Simulation summary

When tetragonal barium metatitanate is calculated with DFT (PBEsol), the calculated Eg (direct) is 2.348 eV. When it is measured, the smallest direct gap is 3.05 eV (tetragonal, single crystal, 298 K, from k^2 extrapolation, optical absorption edge).
When MgNbO₆Ta in P4̄2₁m (-1.6% uniaxial strain along [001]) is calculated with HSE06@PBE, the calculated Eg (direct) is 4.369 eV.
When SnSi4C5 in R3m is calculated with WC, the calculated Eg (direct) is 2.405 eV.
We ran HSE06@PBE on a sheet of Bi₂SrTe₄ and found that its calculated Eg (direct) is 1.999 eV.